{"formula": "OH-terminated amorphous Al2O3 (7.2 OH nm⁻²)", "case": "reaction O-[C3H9Si]* + MoO2Cl2 → O-MoOCl2(O[C3H9Si])* at a full inhibitor layer of hexamethyldisilazane (bound by SiMe3(NHSiMe3) + H* → SiC3H9* + SiC3H11N; 2.7 per nm²), 1.11 nm² cell", "xc": "optB88-vdW//r2SCAN+rVV10", "remark": "not checked against measurements; one patch of a glass that a learned potential made; the slab has a lower form", "energy of the transition state with respect to the separated reactants [eV]": 0.73, "activation barrier from the adsorbed state [eV]": 1.37, "energy of the adsorbed products relative to the separated reactants [eV]": -0.54}
{"formula": "Si44O66 model of amorphous SiOₓ with x = 1.5", "case": "reaction Si-Si + H2O → Si-OH + H-Si of one molecule with one Si-Si bond, at one 2.41 Å bond picked for a low transition state, with the attacked Si bonded to 2 O and 2 Si, and the leaving Si to 4 Si at angles of 97°, 118° and 121° to the bond", "xc": "r2SCAN on r2SCAN+rVV10 geometries", "remark": "barely checked against measurements; the glass is a bond-switching model; probably about 0.2 eV too low, to judge by coupled cluster on molecules", "energy of the activated complex relative to the free gas and the bare glass [eV]": 1.35, "activation barrier ΔE‡ referenced to the molecule's most stable precursor state at the bond [eV]": 1.22}
{"formula": "clean (110) surface of tungsten", "case": "reaction HfCp(NMe2)3 → Hf(C5H5)(NMe2)2* + NMe2* (HfCp(NMe2)3 = (cyclopentadienyl)tris(dimethylamido)hafnium) at a full inhibitor layer of butanethiol (bound by BuSH → C4H9* + S* + ½ H2; 2.7 per nm²), 1.48 nm² cell", "xc": "r2SCAN+rVV10", "remark": "not checked against measurements; an unconfirmed saddle; the inhibitors move aside, over an unknown barrier", "energy of the transition state with respect to the separated reactants [eV]": 1.32, "activation barrier from the adsorbed state [eV]": 2.24, "change in transition-state energy due to the inhibitor (inhibited − uninhibited, most favorable site on each) [eV]": 4.29}
{"formula": "hydroxylated m-ZrO2(-111) slab carrying 4.5 bridging OH per nm²", "case": "reaction [C2H3O2]* + Hf(NMe2)4 → NMe2* + [C2H3O2]Hf(NMe2)3* (Hf(NMe2)4 = tetrakis(dimethylamido)hafnium) at a full inhibitor layer of acetic acid (bound by AcOH + OH* → C2H3O2* + H2O; 4.5 per nm²), less one molecule per cell,, 1.33 nm² cell", "xc": "rev-vdW-DF2//r2SCAN+rVV10", "remark": "not checked against measurements; an unconfirmed saddle", "energy of the transition state with respect to the separated reactants [eV]": 0.47, "activation barrier from the adsorbed state [eV]": 1.25}
{"formula": "clean (0001) surface of ruthenium", "case": "reaction Ru(dmbd)(CO)3 → C9H9O3Ru* + H* (by C-H scission; Ru(dmbd)(CO)3 = tricarbonyl(2,3-dimethylbutadiene)ruthenium) at a full inhibitor layer of butylphosphonic acid (bound by BuPO3H2 → PC4H10O3* + ½ H2; 5.7 per nm²), 1.57 nm² cell", "xc": "rev-vdW-DF2//r2SCAN+rVV10", "remark": "not checked against measurements; a structure isn't fully relaxed; a surface atom is drawn up, over an unknown barrier; from a constrained structure, not a true saddle; the reference layer relaxed to a lower form", "energy of the transition state with respect to the separated reactants [eV]": 7.72, "activation barrier from the adsorbed state [eV]": 8.17, "change in transition-state energy due to the inhibitor (inhibited − uninhibited, most favorable site on each) [eV]": 10.90}
{"formula": "amorphous organosilicate dielectric (SiCOH) containing one -CH3 group per silicon atom (simulated as Si22C22O33H66)", "case": "reaction Si-O + H2O → Si-OH + H-O of one molecule with one Si-O bond, at one 1.63 Å bond picked as typical, with the attacked Si bonded to 3 O and 1 C, and the leaving O to 2 Si at an angle of 130° to the bond", "xc": "r2SCAN+rVV10", "remark": "barely checked against measurements; the glass is a bond-switching model; probably about 0.2 eV too low, to judge by coupled cluster on molecules", "energy of the activated complex relative to the free gas and the bare glass [eV]": 1.19, "activation barrier ΔE‡ referenced to the molecule's most stable precursor state at the bond [eV]": 1.64}
{"formula": "OH-terminated amorphous SiO2 (4.1 OH nm⁻²)", "case": "reaction O-[C5H13O2Si]* + HfCl4 → O-HfCl3* + [C5H13O2Si]Cl at a full inhibitor layer of trimethoxy(propyl)silane (bound by Si(nPr)(OMe)3 + H* → SiC5H13O2* + CH4O; 2.8 per nm²), 1.45 nm² cell", "xc": "ωB97M-V//r2SCAN+rVV10", "remark": "not checked against measurements; one patch of a glass that a learned potential made; the slab has a lower form", "energy of the transition state with respect to the separated reactants [eV]": 1.48, "activation barrier from the adsorbed state [eV]": 2.54, "net reaction energy with reactants and products at infinite separation [eV]": -0.11}
{"formula": "OH-terminated a-WO3 (4.1 OH/nm²) as a model for tungsten native oxide", "case": "reaction O-H* + MoO2Cl2 → O-MoO2Cl* + HCl at a full inhibitor layer of ethanol (bound by EtOH + OH* → C2H5O* + H2O; 3.4 per nm²), 1.46 nm² cell", "xc": "HSE06-D3(BJ)//r2SCAN+rVV10", "remark": "not checked against measurements; one patch of a glass that a learned potential made", "energy of the transition state with respect to the separated reactants [eV]": 0.46, "activation barrier from the adsorbed state [eV]": 1.34, "change in transition-state energy due to the inhibitor (inhibited − uninhibited, most favorable site on each) [eV]": 0.78, "energy of the adsorbed products relative to the separated reactants [eV]": 0.08, "net reaction energy with reactants and products at infinite separation [eV]": 0.34}